* Ti6Al2As [P-62m]: DFT (LDA) (remark: doubtful: it includes the strain energy of another functional's geometry) formation energy -0.5 eV/atom